Within PW91, Mo6IrPt (Pm-3) (remark: doubtful: it includes the strain energy of another functional's geometry) is found to have an E_f of -0.08 eV per atom.